Calculated properties

At the an optimally tuned hybrid with spin-orbit coupling level, ordered Ge₀.₂₅Si₀.₇₅O₂ (space group P3₂21) shows a theoretical band gap of 9.1 eV.
At the r²SCAN level, TcGe (space group P2₁3) shows a theoretical band gap of 0.0 eV.